Computed values

When the (10-11) face of Sr3CoIrO6 (strontium cobalt iridium oxide) (space group R-3c) (top layer Sr, then O, from the bulk band edges) is calculated with HSE, the E_vac − E_CBM is 2.61 eV.
We ran r²SCAN on the (101) face of ZnSrPF (space group P4/nmm) (top layer P, then ZnF, from the bulk band edges) and found that its ionization potential is 4.59 eV.
We ran r²SCAN on the (001) face of SnSiO3 (space group P2/c) (top layer a half-occupied layer of O, then O, O and Sn2O) and found that its energy of filled surface states above the top of the valence band is 0.13 eV, its onset of empty surface states below the bulk CB edge is 0.49 eV and its isotropic part of the surface stress tensor (positive for tension) is 0.5 N/m.
When Ca_Hf-Ta_Hf in baddeleyite-type HfO2 is calculated with HSE, the binding energy Eb for EF at midgap (energy released on pairing) is 0.61 eV and the binding energy Eb for EF at the CBM (energy released on pairing) is -0.31 eV.